crystal	space group	case	method	remark	substitution energy [eV]
VWS2Te2	P-6m2	Nb-on-vanadium substitution (Nb_{V}), 1-in-4 replacement	PBE+D3(BJ)	-	-0.03
ordered Mg$_{0.8}$Zn$_{0.2}$O	R$\bar{3}$m	point defect Cl$_{O}$ (site 3 of 3), 1 in 20	SevenNet-l3i5 (machine-learned potential)	-	4.66
Nb$_{2}$SrBa$_{3}$O$_{9}$	P$\bar{3}$m1	point defect Ca$_{Ba}$ (12-fold site), 1 in 6	WC	doubtful: it includes the strain energy of another functional's geometry	0.94
MgGeO$_{3}$ ilmenite	-	point defect Ag$_{Mg}$, 1 in 8	r²SCAN	-	7.19
cubic SnBaO$_{3}$	Pm$\bar{3}$m	point defect K$_{Ba}$, 1 in 8	AM05	doubtful: it includes the strain energy of another functional's geometry	4.51
Cu$_{3}$Ca$_{2}$SrO$_{6}$	P2/m	point defect Cl$_{O}$ (site 1 of 2), 1 in 12	PBE+D3	doubtful: it includes the strain energy of another functional's geometry	1.71
KCdSb	P4/nmm	Ge substituting for Sb, 1 in 8	PET-OMat-S (machine-learned potential)	-	1.06
Mo$_{2}$NbCN$_{2}$	P$\bar{6}$m2	point defect O$_{C}$, 1 in 4	GGA-PBEsol	-	-0.21
InY$_{3}$N$_{4}$	I4/mmm	point defect Pb$_{In}$, 1 in 4	GGA-PBE	doubtful: it includes the strain energy of another functional's geometry	1.26
ordered WS$_{0.5}$Se$_{1.5}$	P3m1	point defect As$_{S}$, 1 in 4	r²SCAN	doubtful: it includes the strain energy of another functional's geometry	1.92
Ca$_{2}$NH	P$\bar{3}$m1	point defect Si$_{N}$, 1 in 9	GGA-PBE	-	4.38
Ni$_{6}$FeMn	Fm$\bar{3}$m	point defect Zn$_{Mn}$, 1 in 4	MACE-MPA-0 (machine-learned potential)	-	0.04
Cd6S3SeTe2	P3m1	I substituting for Te (site 1 of 2), 1 in 6	PET-OMat-S (machine-learned potential)	-	0.00
ordered Sn$_{0.5}$Ge$_{0.5}$Se$_{2}$	P$\bar{3}$m1	point defect Ga$_{Sn}$, 1 in 4	rev-vdW-DF2	-	0.27
TiHgN$_{2}$	P3m1	point defect Si$_{N}$ (4-fold site), 1 in 18	GGA-PBE	-	3.49
GeSi$_{2}$N$_{4}$	Pm	point defect B$_{Ge}$ (site 1 of 2), 1 in 4	SevenNet-0 (machine-learned potential)	-	-0.07